First-principles data

[r²SCAN] Ca2La2Zn3 (space group R-3m): bare plasma frequency ωpl = 1.89 eV, square root of the mean-square Fermi velocity = 2.90 ×10⁵ m/s, ρ0λ product = 43.0 ×10⁻¹⁶ Ω m², lowest Drude plasma frequency = 1.34 eV, maximum plasma frequency = 2.10 eV, ρλ product along the best axis = 34.9 ×10⁻¹⁶ Ω m²
[r²SCAN] Y₃Ni₄Sn₂Si₂ (space group Immm) (remark: metallic, and in good metals electrons carry most of the heat): ratio of bulk to shear moduli (K/G) = 1.98, longitudinal sound velocity vL = 5.30 km/s, transverse elastic wave velocity vt = 2.91 km/s, Debye sound velocity vD = 3.25 km/s, Debye temperature θD = 370 K, minimum phonon thermal conductivity = 0.91 W m⁻¹ K⁻¹
[r²SCAN+SOC] RhI₃ (space group R-3): spin splitting of the valence band = 0.00 meV, linear spin-splitting coefficient for holes = 0.00 eV Å, conduction-band spin splitting = 0.00 meV, conduction-band spin-splitting coefficient α = 0.00 eV Å
[r²SCAN+U+rVV10] CdMnCl₄ (space group R-3m): ΔE_hull = 4 meV atom⁻¹, mass per unit volume = 3.60 g/cc
[r²SCAN] ScZn₁₁ (space group I4₁/amd): E_f = -0.15 eV per atom
[HSE] CH₃NH₃PoI₃ (space group Pm): theoretical band gap including spin-orbit coupling = 0.00 eV
[r²SCAN+U] YMnF₅ (space group C2/c): mean atomic volume = 15.5 Å³/atom
[r²SCAN+rVV10] Au₃Sn₂Bi₃ (space group Cmcm): density of states at the Fermi level with spin-orbit coupling = 0.37 per eV per atom
[r²SCAN] NiIr₃ (space group I4/mmm): L* value = 89, CIE 1976 a* coordinate = 0.00, b* coordinate in CIELAB colour space = 1, C* = 1
[r²SCAN] YNiPb (space group Pnma): abs. cross section per particle volume (small sphere in water, 400–700 nm) = 15 μm²/μm³, abs. cross section per particle volume (small sphere in water, 700–1350 nm) = 6.7 μm²/μm³
[r²SCAN shifted to the HSE06 gap+SOC] K₄U₅O₁₅(TeO₃)₂ (space group P-1): direct absorption onset at α = 1 μm⁻¹ = 3.52 eV, theoretical absorption onset relative to the band gap = 0.11 eV, direct absorption onset at α = 10 μm⁻¹ = 4.28 eV, direct absorption coefficient at 589 nm = 0.00 per μm, ideal solar conversion efficiency of a 0.5 micron thick PV cell without phonon-assisted absorption = 1.1 %
[r²SCAN+rVV10] K₂TiPoS₂ (space group Cmcm): mean atomic volume = 28.8 Å³/atom
[r²SCAN] ScTaRh₂ (space group P4/mmm): unscreened Drude plasma energy = 5.54 eV, lowest unscreened intraband plasma energy over electric-field directions = 5.05 eV, lowest plasmon frequency = 12.48 eV, −ε1/ε2 at 633 nm = 0.05, solar absorptance of an opaque sample = 40 %, visible transmittance T_vis at a film thickness of 10 nm = 27 %
[r²SCAN+rVV10] Cs₂KTlBr₆ (space group Fm-3m): theoretical min. direct gap (incl. SOC) = 1.83 eV
[r²SCAN+rVV10] Sc6Bi2Sb3Te (space group C2/m): EFG tensor eigenvalue Vzz for Bi = 0.68 ×10²¹ V/m², asymmetry parameter of the electric field gradient at Bi = 0.54, magnitude of the Bi quadrupole coupling constant = 6.95 MHz, Bi NQR frequency ν_NQR (highest line) = 1.13 MHz, EFG tensor eigenvalue Vzz for Te = -1.19 ×10²¹ V/m², asymmetry parameter of the electric field gradient at Te = 0.23
[r²SCAN+U] Sr₂Cr(CO₃)F₅ (space group P2₁/c): net magnetization = 0.25 μB/atom